Simulation summary

1. SiH3(NMe2) adsorbed on a free monolayer of MoS2, non-dissociative adsorption, θ = 0.72 nm⁻²: r2SCAN+rVV10 surface deformation energy 0.00 eV, adsorbate preparation energy 0.01 eV, interaction energy (E_int) of the distorted fragments, adsorbate and surface -0.46 eV, nonlocal vdW term of the adsorption energy -0.32 eV
2. baddeleyite-type HfO2, C_O-H_i associate, O site in a shell of 3 Hf, mean radius 2.08 Å, charge states +1 and 0 with net moments of 0 μB and 1 μB respectively: DFT-r2SCAN (remark: it has rearranged away from the named sites; a lower electronic state was found; one charge is never the lowest (negative U); one vibration describes it poorly; from an extrapolated curve; such values missed their lab check) Huang–Rhys factor S for relaxation in charge state 0 from the geometry of charge state +1 67